DFT results

formula & symmetry & case & functional & remark & initial-state Al 2p core-level binding energy shift relative to the pristine crystal for an atom 2.2 Å from the defect center [eV] & initial-state Al 2p core-level binding energy shift relative to the pristine crystal for an atom 2.4 Å from the defect center [eV] & initial-state Al 2p core-level binding energy shift relative to the pristine crystal for an atom 2.6 Å from the defect center [eV] & initial-state Al 2p core-level binding energy shift relative to the pristine crystal for an atom 3.2 Å from the defect center [eV] \\
\hline
alpha-Al2O3 & #167 & C-Ge pair (C_O–Ge_Al), q = -1 & r²SCAN & such values missed their lab check, which had only other elements & -1.34 & -1.42 & -1.27 & -0.39 \\